Simulation summary

Task: estimate the r2SCAN result for the (1 1 0) facet of NiRuCuSi in F-43m, no. 216.
Answer: r²SCAN adsorption energy E_ads of molecularly adsorbed H2O -0.50 eV

Task: estimate the r2SCAN result for the (0 1 3) facet of α-Co2Si.
Answer: r²SCAN adsorption energy E_ads of molecularly adsorbed H2O -0.47 eV

Task: estimate the r2SCAN result for the (1 0 0) facet of Zr4CN in I4_1md, no. 109.
Answer: r²SCAN adsorption energy E_ads of molecularly adsorbed H2O -1.15 eV

Q: What does r2SCAN give for the (101) surface of L10 NiPt in P4/mmm?
A: The r²SCAN adsorption energy E_ads of molecularly adsorbed H2O is -0.51 eV.

Q: What does r2SCAN give for the (01-12) facet of Hf3Co8Ga in R3m, no. 160?
A: The r²SCAN adsorption energy E_ads of molecularly adsorbed H2O is -1.14 eV.